Q: What does HSE06 hybrid DFT give for F substituting for O paired with Ti substituting for Zr in baddeleyite (zirconium dioxide) (charge 0, spin 1/2, on the O site with 3 Zr at a mean 2.09 Å, about C1 symmetry, nucleus: Zr with 7 O at 2.07 to 2.26 Å, 3.41 Å from the atom with the most spin) (remark: hardly checked against measurements for such a metal; the isotropic part is numerically unsure by about 3 MHz; the isotropic part lacks core polarization)?
A: The A(⁹¹Zr) principal value (smallest in magnitude) is -3.40 MHz, the A(⁹¹Zr) principal value (middle in magnitude) is -3.91 MHz and the ⁹¹Zr principal hyperfine coupling constant of largest magnitude is -4.24 MHz.